{"formula": "cubic YTh3", "sg": "Pm-3m, no. 221", "xc": "PBEsol", "remark": "doubtful", "mixing energy relative to Th and Y in the Fm-3m structure [meV per atom]": 50.91, "isotropic Poisson ratio (VRH)": 0.231, "transverse wave speed cT in a polycrystalline solid [km s⁻¹]": 1.859, "Debye temperature from elastic constants [K]": 196.2}
{"formula": "tetragonal YTh", "sg": "P4/mmm, no. 123", "xc": "LDA", "remark": "doubtful: it includes the strain energy of another functional's geometry", "mixing energy relative to Th and Y in the Fm-3m structure [meV per atom]": 31.27}